Calculated properties

Compound  System  Theory  Remark  Binding energy Eb of the silicon 2p3/2 level with respect to the vacuum level of the surface without adsorbates (calibrated to one measured line) [eV]  XPS chemical shift of Si 2p3/2 from the substrate component [eV]
hydrogen-terminated silicon (111) with one hydrogen atom on each outermost silicon atom  surface Si atom (bonded to H and 3 Si; 0.9 Å below the adsorbate-free surface's top heavy atom) beside reacted SOCl2 (split into ClOS (on Si) and Cl (on Si)), coverage 0.87 per nm²  PBEsol ΔSCF on r²SCAN+rVV10 geometries  its lab check passed, but had no case like this; other products may be lower  104.17  0.05
clean p(2×2)-reconstructed Si0.5Ge0.5(100) surface with asymmetric dimers  surface Si atom (bonded to Si and 2 Ge, and to F of the adsorbate; 0.4 Å below the adsorbate-free surface's top heavy atom; one of 2 alike) beside reacted XeF2 (split into Xe (with no bond to the surface) and 2 × F (on Si)), coverage 0.82 per nm²  HSE06 ΔSCF on r²SCAN+rVV10 geometries  its lab check passed, but had no case like this; one random arrangement of the alloy; other products may be lower  105.01  0.78
beta-Si3N4 (0001) (clean surface)  surface Si atom (bonded to 3 N, and to C of the adsorbate; 0.2 Å below the adsorbate-free surface's top heavy atom; Si-N 1.71 to 1.88 Å, Si-adsorbate C 1.83 Å) beside reacted hexafluorobutadiene (split into C2F3 (on N and Si), C2F2 (on N and Si) and F (on Si)), coverage 0.67 per nm²  HSE06 ΔSCF on r²SCAN+rVV10 geometries  its lab check passed, but had no case like this; the surface is metastable, as it has a lower form; other products may be lower  107.96  1.15